{"compound": "orthorhombic Er₄PSb₃", "space_group": "Cmmm", "method": "DFT (PBEsol)", "density [g/cm³]": 8.216, "mean distance to the nearest neighbour [Å]": 2.927, "lattice constant a [Å]": 8.702, "lattice constant b [Å]": 12.01, "lattice constant c [Å]": 4.121, "mean distance from the Er site to its 6 nearest neighbours [Å]": 3.002}
{"compound": "RbCaCl3", "space_group": "Pm-3m", "method": "HSE06 hybrid DFT", "density [g/cm³]": 2.444, "mean distance to the nearest neighbour [Å]": 2.924, "lattice constant a [Å]": 5.401, "mean distance from the Cl site to its 2 nearest neighbours [Å]": 2.700}